Computed values

- the gas-phase dissociative ionization e⁻ + RhCp(C2Me2)(CO) → Rh(C2Me2)(CO) + Cp⁺ + 2 e⁻, C2Me2: 2-butyne: B2GP-PLYP-D3(BJ)//ωB97X-D3(BJ) (remark: not checked against measurements) thermochemical reaction threshold ΔE(0 K) 11.96 eV
- reaction Zn(SiCl3)Cl(g) + e⁻ → Zn(SiCl3)⁺(g) + Cl⁻(g) + e⁻: PBE0-D3(BJ)//ωB97X-D3(BJ) (remark: not checked against measurements) thermochemical reaction threshold ΔE(0 K) 8.16 eV
- gas-phase DEA reaction Ru(O)H + e⁻ → RuH⁻ + O: ωB97M-V//ωB97X-D3(BJ) (remark: not checked against measurements; spin-contaminated) thermochemical reaction threshold ΔE(0 K) 4.04 eV
- Cl⁻ production by DEA to gas-phase MoO2Cl(OH) with MoO2(OH) as the neutral fragment: ωB97M-V//ωB97X-D3(BJ) (remark: not checked against measurements) thermochemical reaction threshold ΔE(0 K) 0.59 eV
- gas-phase DEA reaction RuO3F2 + e⁻ → RuO3F⁻ + F: r2SCAN-D4//ωB97X-D3(BJ) (remark: not checked against measurements) thermochemical reaction threshold ΔE(0 K) -0.99 eV
- O⁻ production by DEA to gas-phase SO2Br with SOBr as the neutral fragment: r2SCAN-D4//ωB97X-D3(BJ) (remark: not checked against measurements) thermochemical reaction threshold ΔE(0 K) 2.43 eV
- the gas-phase dissociative ionization e⁻ + PbMe2 → PbMe + CH3⁺ + 2 e⁻: r2SCAN-D4//ωB97X-D3(BJ) (remark: not checked against measurements) thermochemical reaction threshold ΔE(0 K) 11.84 eV
- gas-phase dissociative ionization e⁻ + NiF(dmap) → NiF + dmap⁺ (rearranged) + 2 e⁻, dmap: 1-dimethylamino-2-propoxo: B2GP-PLYP-D3(BJ)//ωB97X-D3(BJ) (remark: not checked against measurements) thermochemical reaction threshold ΔE(0 K) 9.04 eV
- the gas-phase dissociative ionization e⁻ + AsH2(NHMe) → AsH2⁺ + NHMe + 2 e⁻: B2GP-PLYP-D3(BJ)//ωB97X-D3(BJ) (remark: not checked against measurements) thermochemical reaction threshold ΔE(0 K) 11.84 eV
- gas-phase dissociative ionization e⁻ + 1,4-C6H4F2 → C6H3F2⁺ (SMILES Fc1[c]cc(F)cc1) + H + 2 e⁻, parent molecule: 1,4-difluorobenzene: B2GP-PLYP-D3(BJ)//ωB97X-D3(BJ) (remark: this method's mean absolute error is over its lab check's limit) thermochemical reaction threshold ΔE(0 K) 14.06 eV
- the gas-phase dissociative electron attachment e⁻ + WF6(NMe3) → WF5(NMe3) + F⁻: B2GP-PLYP-D3(BJ)//ωB97X-D3(BJ) (remark: not checked against measurements) thermochemical reaction threshold ΔE(0 K) 0.39 eV
- the gas-phase dissociative ionization e⁻ + TaOBr → TaO⁺ + Br + 2 e⁻: r2SCAN-D4//ωB97X-D3(BJ) (remark: not checked against measurements; a ground state's spin is unsure) thermochemical reaction threshold ΔE(0 K) 11.81 eV